DFT results

When lutetium orthoaluminate in Imma is calculated with MACE-MPA-0 (machine-learned potential), the ΔH_f is -3.47 eV atom⁻¹.

When ordered HgS₀.₂₅Se₀.₂₅Te₀.₅ in Cm is calculated with PET-MAD-S 1.6 (machine-learned potential) (remark: without LO-TO splitting), the highest Γ-point phonon frequency is 239 cm^-1.